Calculated properties

| compound | space group | method | remark | result |
|---|---|---|---|---|
| (0 0 1)-oriented monoclinic CsLa3SnTe3 surface | P2_1/m, #11 | r2SCAN+rVV10 | may be polar | surface energy 0.73 J/m2 |
| monoclinic HfSnN2 | P2_1/m, #11 | r²SCAN | - | density 7.88 g/cm³; cohesive energy 5.74 eV/atom |
| tetragonal BaIr2Al2 | P4/nmm, #129 | r2SCAN+rVV10 | - | shear modulus 37 GPa; Young's modulus 91 GPa |
| orthorhombic Pb2Ti3O8 | Pbam, #55 | r²SCAN | - | volume 18.2 Å³/atom |